Calculated properties

Cu (Fm-3m), randomly placed Ti atoms on Cu sites, 5.8 per 100 lattice sites, atoms at rest, averaged over directions by LDA + Kubo-Greenwood on PBEsol geometries => residual (zero-temperature) resistivity 66.5 μΩ cm, concentration-normalised residual resistivity of the defects 12 μΩ cm per % of sites
amorphous In-Ga oxide (In:Ga = 2:1), O atom (bonded to 3 In and 1 Ga; 3.30 Å from the defect) at an O vacancy holding two H (charge +2; as one H on metal and a hydroxyl; the missing O was bonded to 2 In and 2 Ga; nearest metals Ga at 1.9 Å, In at 2.2 Å, In at 2.3 Å, Ga at 3.3 Å and Ga at 3.5 Å) by LAK on r²SCAN geometries (remark: such values missed their lab check; a learned potential made the glass) => NQCC C_Q for ¹⁷O 2.73 MHz